Simulation summary

r²SCAN+rVV10 predicts that the reaction Se-Se + HCl → Se-Cl + H-Se of one molecule with one Se-Se bond in amorphous-phase GeSe2 (at one 2.34 Å bond picked for a low transition state and for a low product, with the attacked Se bonded to 1 Se and 1 Ge, and the leaving Se to 1 Se and 1 Ge at an angle of 101° to the bond, with the molecule beside it, before it reacts) (remark: a learned potential made the glass) has a net charge on the attacked Se by Bader partitioning of -0.21 e, a partial charge (Bader) on the leaving Se of -0.21 e, a Bader charge on the Cl atom of the molecule of -0.40 e and a net atomic charge of the transferred H from Bader analysis of 0.32 e.